DFT results

At the rev-vdW-DF2 level, SiH3(NMe2) adsorbed on Ir(111), with a quarter layer of O in fcc hollows (2×2) (molecularly adsorbed at 0.98 per nm²) (remark: at best metastable, as a reacted form is lower in r2SCAN+rVV10) shows a shortest bond from adsorbate N to surface Ir of 2.31 Å.